DFT results

compound & space group & case & theory & surface energy of the most stable (101) termination [J/m²] \\
\hline
K₂MgSe₄Sn & I4̄2m, no. 121 & face: (1 0 1) & r2SCAN+rVV10 & 0.50 \\